DFT results

When the reaction H(g) → H(surface) on H-adsorbed Ir(100) (θ = 27.2 H/nm², initially adsorbate-free surface) (1.18 nm² surface cell) is calculated with rev-vdW-DF2//r2SCAN+rVV10 (remark: r2SCAN+rVV10 missed its lab check), the avg. reaction energy, zero to current coverage is -2.87 eV.

When Ag migration by the vacancy mechanism in TiSi2 (space group Fddd) (on Ti's site, paired with a vacancy of Ti, axes a < b < c) is calculated with RPBE on r2SCAN geometries (remark: not checked against measurements), the impurity–vacancy binding energy (positive if attractive) is 0.40 eV.

When L12 PdCu3 (monocrystalline with (111) top facet, current flow along [10-1], zero surface specularity) is calculated with r2SCAN + a Boltzmann size-effect model (remark: not checked against measurements; its bulk resistivity comes from a calculation that missed its lab check), the thin-film resistivity at 295 K and 5 nm thickness is 10.5 μΩ cm, the thin-film resistivity at 295 K and 10 nm thickness is 6.78 μΩ cm and the thin-film resistivity at 295 K and 20 nm thickness is 4.81 μΩ cm.

When interstitial He in W (space group Im-3m) (most stable site, He next to 4 W) is calculated with r²SCAN, the minimum He-W distance is 1.93 angstrom and the He offset from the nearest ideal W position is 1.77 angstrom.

When the gas-phase reaction In(OEt) → In + OEt is calculated with a collision-limit estimate on ωB97M-V//PBE0-D3(BJ) (remark: not checked against measurements; spin-orbit coupling is treated only roughly), the log10 of an upper bound on the high-pressure rate constant in s⁻¹ at 200 °C is -19.5, the log10 of an upper bound on the high-pressure rate constant in s⁻¹ at 300 °C is -13.2 and the log10 of an upper bound on the high-pressure rate constant in s⁻¹ at 400 °C is -8.7.

We ran DD-r2SCAN on the Ge_{Si}–Va_{Si} pair in silicon-I (total spin moment of 1 μB in the -1 charge state and 0 μB in the -2 charge state, with a metastable structure in the -1 charge state) (remark: one vibration describes it poorly; such barriers missed their lab check, and real ones can be far lower) and found that its classical electron trapping barrier from configuration-coordinate potential energy curves, defect charge -1 before capture is 0.07 eV, its non-radiative electron-capture barrier by Marcus theory, starting from charge state -1 is 0.02 eV and its Marcus barrier for valence-band hole capture by the -2 charge state is 0.43 eV.

When a shorted capacitor of polar (Pca21) Hf0.5Zr0.5O2 (001) between TiN(110) electrodes (8 cation planes thick, ordered alloy, rock-salt TiN strained to fit the film, abrupt single-domain model, polarization counted from cubic fluorite) is calculated with PBEsol with a finer k-mesh on r2SCAN+rVV10 geometries (remark: the same calculation in r2SCAN+rVV10 missed its lab check; includes any change in the interface's bonding), the change in electron barrier height on polarisation reversal (pointing away from the electrode minus towards it) is 1.02 eV.

We ran LAK on r2SCAN geometries on an O atom (bonded to 1 In and 3 Zn; to 2 In and 2 Zn without the defect; 3.87 Å from the defect) at an O vacancy (charge 0; the missing O was bonded to 1 In, 1 Ga and 1 Zn; nearest metals Ga at 1.4 Å, Zn at 1.8 Å, In at 2.2 Å, Zn at 3.0 Å and In at 3.5 Å) in low-density amorphous InGaZnO4 (5.24 g/cm³) (remark: such values missed their lab check; a learned potential made the glass) and found that its ¹⁷O C_Q is -2.52 MHz.

When heavily cadmium-doped GaN (P63mc, 6.25% of the gallium replaced, 2.7×10²¹ dopant atoms/cm³) (periodic charge-neutral doping, pristine r2SCAN lattice constants, SOC not included) is calculated with TASK on r2SCAN geometries (remark: not checked against measurements; its carriers are neither clearly free nor bound; the valence band edge is ill-defined), the doping-induced valence-band-edge shift ΔE_v for the lowest split component (minority spin) is -0.182 eV, the minority-spin spectral weight carried by the lowest level arising from the splitting of the valence band maximum (VBM) is 55 %, the doping-induced shift of the second-lowest level of the split valence band edge (minority spin) is 0.657 eV and the 2nd-lowest E_v sublevel spectral weight (minority spin) is 38 %.

When a free-standing (001) film of 6 cation layers cut from tetragonal (P42/nmc) HfO2 (indexed on a 3.6 × 3.6 × 5.2 Å cell, with 1 NH3 taken up on each face per 25 Å² cell) is calculated with r2SCAN+rVV10 (remark: not checked against measurements; the film left that phase as it relaxed, and what it became depends on the search), the excess normal force per unit width per face along the 5.04 Å cell edge (positive in tension) is -8.30 N/m, the half the slab's total excess 2D stress perpendicular to the 5.04 Å lattice vector (tensile positive) is -4.08 N/m and the excess shear stress abs(σ_12) per slab surface (axis 1 along the 5.04 Å lattice vector) is 1.53 N/m.

We ran r²SCAN on Cr on Cu's site in CuAl2 (space group I4/mcm) and found that its QTAIM atomic charge q(Cr) is -1.24 e, its Cr magnetic moment is 2.59 μ_B, its V_rel is 5.0 Å3, its minimum Cr-Cu distance is 2.43 angstrom and its minimum Cr-Al distance is 2.57 angstrom.

When the gas-phase reaction Si(OCH3)3(CH2CH2CH3) + cyclo[OSiH2OSiH2OSiH2] → Si(OCH3)2(CH2CH2CH3)(OSiH2OSiH2OSiH2OCH3) (second reactant: a molecular model of a siloxane ring of three Si; surface modeled: silica) is calculated with r2SCAN-D4//ωB97X-D3(BJ) (remark: not checked against measurements; a lower saddle may exist), the H(TS) − ΣH(isolated starting reactants) at 298 K for step 2 of 2 on the singlet path is 36.7 kJ mol⁻¹.